First-principles data

Si5C3Ge2 [R3m], +1% biaxial strain in the (0001) plane by PET-MAD-S 1.6 (machine-learned potential) -> volume 14.1 Å³/atom
CsMo2N6 [Fd-3m], at p = 7.5 GPa by DFT-PBE -> density of states within about 0.4 eV of the Fermi level 0.941 states/eV per atom
Ga2Al2P3As [Amm2], +1.8% shear strain between [001] and [010] by GFN1-xTB (tight binding) -> energy relative to the unstrained cell 0.901 meV/atom, shear stress 0.779 GPa
TiPtTe4 [P2/m], at 4 GPa by PBE+D3(BJ) -> density of states within about 0.2 eV of the Fermi level 0.598 states/eV per atom, spin polarisation near the Fermi level 11.10 %, largest spin moment on one atom 0.114 μB
In3Al2GaSe6, two-dimensional crystal, ε = +2.25% along the shortest lattice translation, zero transverse strain by HSE06@PBE -> calculated smallest direct gap 2.263 eV
BiSb3S6 [R3m] by PBE+D3(BJ) -> formation energy -0.37 eV/atom
ordered Sc0.5In0.5N [P4/mmm] by PW91 (remark: doubtful) -> mean electronic relative permittivity 11.51
NbW3S3Se5 [Pm] by DFT (LDA) (remark: doubtful: it includes the strain energy of another functional's geometry) -> formation energy -0.83 eV/atom
LuNiP [F-43m] by DFT-r2SCAN -> bulk modulus 128 GPa
beryllium chloride [P-3m1], uniaxial strain ∥ [1-100]: +1.6% by PBE+D3(BJ) -> calculated smallest direct gap 6.238 eV
ordered Mn3Sn0.5Ge0.5 [P4/mmm], uniaxial strain ∥ [100]: +0.5% by DFT-PBE (remark: not the ground state) -> density of states within about 0.2 eV of the Fermi level 1.053 states/eV per atom, spin polarisation near the Fermi level -3.67 %, largest spin moment on one atom 2.189 μB, energy relative to the unstrained cell 0.070 meV/atom, uniaxial stress, positive in tension 0.744 GPa
HfZrSe4, sheet, +1.5% uniaxial strain along a shortest lattice vector by DFT-HSE06 -> calculated smallest direct gap 1.145 eV
Cu6PbGa [Pmm2] by SevenNet-l3i5 (machine-learned potential) -> shear modulus (Hill average) 22.81 GPa, Young's modulus (Hill average) 63.41 GPa
Sc2Al3B3N8 [Pm], at p = 2 GPa by DFT-r2SCAN -> hole mass (harmonic mean over directions) 1.354 m_e
ordered Mo0.5W0.5O2 [P-6m2] by rev-vdW-DF2 -> density 8.252 g/cm³, mean distance to the nearest neighbour 2.044 Å, lattice constant a 2.825 Å, lattice constant c 10.01 Å, mean distance from the O site to its 3 nearest neighbours 2.044 Å
Cr4B6O15 [P1] by DFT-r2SCAN -> magnetic moment 0.00 μB/atom